According to PET-OMat-S (machine-learned potential), RbK2TeH (P4/mmm) has a bulk elastic modulus of 14 GPa.
According to r²SCAN, Ti2PtSiGe (Pmc21) has a bulk elastic modulus of 169 GPa.
At the LDA level, Sb2SSe2 (Cm) shows a bulk elastic modulus of 49 GPa.
At the PET-MAD-S 1.6+D3(BJ) (machine-learned potential) level, FrAgSnCl5F (P1) (remark: doubtful: it relaxed to a cell whose proportions differ from the given one's by over 8%) shows a bulk elastic modulus of 17 GPa.
At the rVV10 level, GaSBr (Pmn21) shows a bulk elastic modulus of 23 GPa.
At the MACE-MPA-0 (machine-learned potential) level, RuCuAl3 (I4mm) shows a bulk elastic modulus of 155 GPa.
According to MACE-MPA-0 (machine-learned potential), LaCuO3 (Ama2) has a bulk elastic modulus of 120 GPa.
At the GFN1-xTB (tight binding) level, Ti2VC3 (I4/mmm) shows a bulk elastic modulus of 261 GPa.